methylated amorphous SiO2 (a model of SiOCH), with 2.8 Si-CH3 and 1.4 OH per nm², pivalic acid adsorbed, 1.45 nm² cell, gas at 10 Pa
functional: transition-state theory on ωB97M-V//r2SCAN+rVV10
remark: not checked against measurements; one patch of a glass that a learned potential made; the slab may have a lower form
log10 of the equilibrium fractional coverage of the molecular (non-dissociated) precursor state at 250 °C, ignoring its reactions: -5.5

amorphous Si3N4 with 4.3 NH2 and 4.3 NH per nm², methylsilane adsorbed, 1.16 nm² cell, gas at 10 Pa
functional: transition-state theory on HSE06-D3(BJ)//r2SCAN+rVV10
remark: not checked against measurements; one patch of a glass that a learned potential made; the slab has a lower form
log10 of the equilibrium fractional coverage of the molecular (non-dissociated) precursor state at 250 °C, ignoring its reactions: -7.3

pristine W(110), diethyl disulfide adsorbed, 1.13 nm² cell, gas at 10 Pa
functional: transition-state theory on r2SCAN+rVV10
remark: a lower, reacted state exists
log10 of the equilibrium fractional coverage of the molecular (non-dissociated) precursor state at 250 °C, ignoring its reactions: 0.0